Simulation summary

formula  symmetry  case  theory  electron effective mass [m_0]
marcasite FeS₂  Pnnm, no. 58  +2% biaxial strain in the (001) plane  GGA-PBE  1.49